Computed values

bare Ru(0001) versus methylated amorphous SiO2 (a model of SiOCH), with 2.8 Si-CH3 and 1.4 OH per nm², initial uptake of tricarbonyl(2,3-dimethylbutadiene)ruthenium after the inhibitor butanal (100 Pa; a layer with a one-molecule gap in each cell wherever it stays), p_precursor = 10 Pa | transition-state theory on r²SCAN+rVV10 (no better than guessing on published processes) (remark: this method missed its lab check on sticking probabilities; first steps on ideal surfaces, not a film's selectivity; one patch of a glass that a learned potential made; the slab may have a lower form; this approach missed its lab check on selectivity; uptake on Ru(0001) may be too high; uptake on SiOCH may be too low) | log10(R_Ru(0001)/R_SiOCH) for uptake at 150 °C 13.3